At the DFT-r2SCAN level, an In atom (with a share of the trapped electrons; neighbours O at 2.11, 2.15, 2.20 and 2.24 Å; nearest metal Ga at 2.88 Å; 1.74 Å from the defect) at an O vacancy (charge 0; the missing O was bonded to 2 In and 1 Ga; nearest metals Ga at 1.4 Å, In at 1.7 Å, In at 2.3 Å, Ga at 3.3 Å and Zn at 3.8 Å) in reduced-density amorphous InGaZnO4 (ρ = 4.75 g cm⁻³) (remark: such values missed their lab check, which had only other elements; a learned potential made the glass; the sign means little, as η is near 1) shows a quadrupole coupling C_Q of ¹¹⁵In of 122 MHz and a field-gradient asymmetry η of 0.91.
At the r²SCAN+rVV10 level, tricarbonyl(trimethylenemethane)ruthenium adsorbed on a full inhibitor layer of benzenethiol (bound by PhSH → C6H5S* + ½ H2; 2.8 per nm²) on bare TiN(100) (1.78 nm² cell) (remark: not checked against measurements; its electronic state is in doubt) shows a molecular adsorption energy (negative if bound) of -0.53 eV.
According to HSE06 ΔSCF on r²SCAN+rVV10 geometries, a surface O atom (bonded to 3 Al, and to In of the adsorbate; 1.8 Å below the adsorbate-free surface's top heavy atom) beside intact adsorbed InCl3 on Al2O3 (amorphous, 7.2 surface OH per nm²) (coverage 0.90 × 10¹⁴ cm⁻²) (remark: its lab check passed, but had no case like this; one small patch, and a learned potential made the glass; the surface is metastable, as it has a lower form; a bond of the surface opens) has a core-level O 1s binding energy (from the vacuum level of the adsorbate-free surface, calibrated to one measured line) of 535.91 eV and a core-level O 1s binding-energy shift (relative to the substrate's own line) of -0.09 eV.
At the transition-state theory on rev-vdW-DF2//r²SCAN+rVV10 level, the etch step (*Ge)SiF3 + *Ge-F → *Ge + *Ge + SiF4(g) (SiF4 leaving, with a neighbour's F; once the site has reacted with 2 F2; Ge in place of two of the site's Si neighbours) on Si(100)-(2×1), with one F on each dimer atom (1.18 nm² cell) (remark: r2SCAN+rVV10 missed its lab check on barriers) shows a log10 of the rate constant of crossing the barrier in s⁻¹ (25 °C) of 4.0, a log10 of the rate constant of crossing the barrier in s⁻¹ (250 °C) of 7.8 and a log10 of the rate constant of crossing the barrier in s⁻¹ (600 °C) of 9.9.
According to PBE0-D3(BJ)/SMD//B3LYP-D4 with no outer waters and a literature proton hydration energy, the H⁺-consuming complexation of aqueous [Hf(OH)4(H2O)2] by HSO4⁻ yielding [Hf(SO4)(OH)2(H2O)3] and H2O (ligand, in any protonation state: sulfate) (remark: not checked against measurements, and ωB97M-V/SMD's mean absolute error on binding constants is 8.1 log units) has a log10 of the equilibrium constant at 25 °C of 12.3.
According to rev-vdW-DF2//r²SCAN+rVV10, the reaction EtOH → OEt* + H* (by O-H scission, opening one of the surface's Si-O bonds; EtOH = ethanol) on methylated amorphous SiO2 (a model of SiOCH), with 2.8 Si-CH3 and 1.4 OH per nm² (1.45 nm² cell) (remark: r2SCAN+rVV10 missed its lab check on barriers; one patch of a glass that a learned potential made; the slab may have a lower form) has an activation barrier (from the adsorbed state) of 0.96 eV and a transition-state energy (relative to the separated reactants) of 0.23 eV.
According to DFT-r2SCAN, an O atom (bonded to 1 In and 3 Zn; 3.25 Å from the defect) at interstitial H (charge +1; as a hydroxyl; nearest metals Zn at 2.2 Å, Zn at 2.3 Å, In at 2.7 Å, In at 2.8 Å and Zn at 2.9 Å) in non-crystalline In-Zn oxide of metal composition In:Zn = 1:3 (remark: not checked against measurements; a learned potential made the glass; without the cell's charged background, about 0.2 eV higher per unit of positive charge; with the core hole its sign may differ) has an initial-state O 1s binding-energy shift (relative to its element's mean in the defect-free film) of 0.41 eV and an initial-state O 1s binding-energy shift (relative to the same atom without the defect) of 0.02 eV.
At the DFT (LDA) level, Sc-doped wurtzite AlN with Sc on 25% of cation sites, confined to alternate (0001) planes (Al36Sc12N48 supercell, cell shape and volume relaxed to zero stress) (remark: the same calculation in r2SCAN+rVV10 missed its lab check) shows an electromechanical coupling kt² of 14.2 %.
At the r²SCAN+rVV10 level, W3 cluster on Ag(111) (remark: this method missed its lab check; reactions weren't searched for, so a lower one may exist) shows an energy of a form that breaks surface bonds, relative to the lowest intact form of -1.17 eV.
At the HISS level, substitutional F on the O site in amorphous In-Ga-O (In:Ga = 1:1) (on O site, pre-defect bond distances 2.02 Å to Ga and 2.09/2.17/2.33 Å to In, EC − EF = 0, w.r.t. ½F2 and ½O2) (remark: a learned potential made the glass; not checked against measurements; one site in one model; the ion has left its site, so it's more like an interstitial near a neutral vacancy) shows a formation energy (charge -1) of -0.26 eV.
At the RPBE//rev-vdW-DF2 level, the surface reaction HCl(ads) → Cl(ads) + H(ads) on Cu(111) (remark: not checked against measurements) shows a reaction energy (each species adsorbed separately) of -0.76 eV.
According to DFT-r2SCAN, an O atom (bonded to 3 Ga; 3.16 Å from the defect) at an O vacancy holding one H (charge -1; as H on metal; the missing O was bonded to 3 Ga; nearest metals Ga at 1.6 Å, In at 1.8 Å, Ga at 2.1 Å, Ga at 3.1 Å and Ga at 3.4 Å) in amorphous In-Ga oxide (In:Ga = 1:5) (remark: such values missed their lab check; a learned potential made the glass; metals trap two of the electrons, and in HSE06 such forms are almost never as stable as charge +1) has a quadrupole coupling C_Q of ¹⁷O of 5.27 MHz and a field-gradient asymmetry η of 0.23.